formula, theory, "log10(k_1/s⁻¹), forward step, T = 200 °C", "log10(k_1/s⁻¹), forward step, T = 300 °C", "log10(k_1/s⁻¹), forward step, T = 400 °C", "common logarithm of the rate constant of the back reaction in s⁻¹ per site, at 300 °C and unit coverages"
dissociation of adsorbed CCHCHCHCCH2CH2CO into adsorbed CCHCHCHCCHCH2CO and H on Rh(211), harmonic transition-state theory on RPBE//rev-vdW-DF2, 4.5, 5.9, 6.9, 5.4